DFT results

| compound | system | method | remark | result |
|---|---|---|---|---|
| Pt(MeCp)Me3 adsorbed on bare RuAl(110) | coverage 1.00 per nm², intact | r²SCAN+rVV10 | partly dissociated, with a bond stretched by over 18%; at best metastable, as a reacted form is lower in r2SCAN+rVV10 | ΔWF on adsorption -0.80 eV |
| Zr(NEtMe)4 adsorbed on bare Ti(0001) | coverage 0.64 per nm², intact | r²SCAN+rVV10 | may include a change of the slab's magnetic state; the slab's magnetism is unchecked; the slab's magnetism is probably much exaggerated; at best metastable, as a reacted form is lower in r2SCAN+rVV10 | ΔWF on adsorption -1.42 eV; modulus of the adsorbate's Hirshfeld-projected spin magnetic moment 0.92 Bohr magnetons |